Simulation summary

[rev-vdW-DF2 on r2SCAN+rVV10 geometries] Cs/h-BN free-standing monolayer with a pentagon-heptagon grain boundary, tilt angle 21.8°, homoelemental N-N bonds (one Cs atom) (remark: not checked against measurements; from below, a trap on the path costs more to leave): E_a for penetration of the sheet from above, from the landing site = 9.24 eV, activation energy for passing through the sheet from below, starting from the landing site = 9.23 eV
[a collision-limit estimate on r2SCAN-D4//PBE0-D3(BJ)] gas-phase reaction TaMe5 → TaMe4 + Me (remark: not checked against measurements): upper-limit estimate of log10(k_∞ / s⁻¹) at T = 200 °C = -5.4, upper-limit estimate of log10(k_∞ / s⁻¹) at T = 300 °C = -1.2, upper-limit estimate of log10(k_∞ / s⁻¹) at T = 400 °C = 1.7
[r2SCAN] Ti grain boundary diffusion along the Σ9 (221)[11̄0] symmetric tilt boundary in fcc Rh (remark: this method missed its lab check): segregation energy referenced to the solute's lowest-energy site in bulk Rh (negative values favor segregation) = -0.18 eV
[HSE06] N interstitial near the SiO₂/Si₃N₄ interface, distance to interface 1 = 1.2 Å, in a-SiO₂, CN(N) = 1 at q = +3, CN(Si) = 3 at q = -3 (remark: one site in one model; one charge is only metastable; its rebonding leaves an atom further out short of a bond; not converged with the cell's size; this method missed its lab check): E_t − E_v (+3/+2), a-Si₃N₄ = -0.95 eV, E_C − E_t (+3/+2, a-Si₃N₄) = 5.39 eV, E_t − E_v (+3/+2), a-SiO₂ = 1.47 eV, E_C − E_t (+3/+2, a-SiO₂) = 6.01 eV